Computed values

HfRu2Ir2Ga3 [P-4m2] | r2SCAN+rVV10 | formation energy from the elements -0.68 eV per atom
V2ReH [I-4m2] | r2SCAN | formation energy from the elements -0.27 eV per atom
hexagonal Tm2Re3Os [P6_3/mmc] | r2SCAN | formation energy from the elements -0.36 eV per atom
rhombohedral Co3PtH2 [R-3m] | r2SCAN | formation energy from the elements 0.05 eV per atom
monoclinic Tl2NiMnO6 [P2_1/c] | r2SCAN+U | formation energy from the elements -1.24 eV per atom
tetragonal Zr2NiOsSb2 [P-4m2] | r2SCAN | formation energy from the elements -0.75 eV per atom
monoclinic CaGd2ThAs4 [P2/m] | r2SCAN+rVV10 | formation energy from the elements -1.66 eV per atom
rhombohedral Rb2Na2Sn2Sb2BrCl [R3m] | HSE06+D3 | formation energy from the elements -0.98 eV per atom
tetragonal Na4Ca4Mn8Sn3Sb5 [P4mm] | r2SCAN | formation energy from the elements -0.54 eV per atom
monoclinic Ba2Zn2ClF7 [P2_1/m] | r2SCAN | formation energy from the elements -3.27 eV per atom
inverse perovskite Ti3InN, spin-restricted | r2SCAN | formation energy from the elements -0.97 eV per atom
monoclinic Li2MgNb4O8 [P2/m] | r2SCAN | formation energy from the elements -2.64 eV per atom
Ga5Al5Sb8As2 [P2] | r2SCANh | formation energy from the elements -0.33 eV per atom
monoclinic CaFeScO4 [P2_1/m] | r2SCAN+U | formation energy from the elements -2.97 eV per atom
Ni3PtZn4 [Pmmm] | r2SCAN | formation energy from the elements -0.34 eV per atom
KTe2O6 [C2/m] | r2SCAN | formation energy from the elements -1.29 eV per atom
monoclinic NaPd3Tl5 [C2/m], spin-restricted | r2SCAN | formation energy from the elements -0.17 eV per atom
tetragonal LiAgCdSnSe4 [I-4] | r2SCAN | formation energy from the elements -0.67 eV per atom
orthorhombic HfNbO4 [Cmmm] | r2SCAN+rVV10 | formation energy from the elements -3.25 eV per atom
Cd4N2Se [I-4] | HSE06 | formation energy from the elements 0.28 eV per atom
zincblende aluminum monophosphide | r2SCAN | formation energy from the elements -0.75 eV per atom; vs expt.: formation enthalpy -166.6 kJ/mol, or -0.8633 eV/atom (sphalerite)
monoclinic Al7O3(PO4)5 [C2] | r2SCAN | formation energy from the elements -2.89 eV per atom
rhombohedral PbBi2Te4 [R-3m] | HSE06+D3 | formation energy from the elements -0.31 eV per atom; vs expt.: formation enthalpy -150 kJ/mol
trigonal Cd2Te3I2Br2 [P-3m1] | r2SCAN+rVV10 | formation energy from the elements -0.54 eV per atom
SrCdInSbO6 [R3] | HSE06 | formation energy from the elements -1.78 eV per atom
tetragonal Tl2BaHfTe4 [I-42m] | HSEsol | formation energy from the elements -0.91 eV per atom
monoclinic Cu2HfTe3 [Cc] | HSE06 | formation energy from the elements -0.43 eV per atom
AgAuGaAlTe4 [I-4] | r2SCAN+rVV10 | formation energy from the elements -0.30 eV per atom
trigonal Ga2Rh4O9 [P-3c1] | HSE06 | formation energy from the elements -1.21 eV per atom
monoclinic LiTl2IrO6 [P2_1/c] | r2SCAN | formation energy from the elements -1.02 eV per atom
hexagonal Re2OsB6 [P6_3/mmc] | r2SCAN | formation energy from the elements -0.41 eV per atom
BeGe2O5 [Pnnm] | r2SCAN | formation energy from the elements -2.06 eV per atom